Calculated properties

With OFR2, we obtain for Hf6CN [P-31c] an electronic density of states near the Fermi level (within about 0.4 eV) of 0.723 states/eV per atom.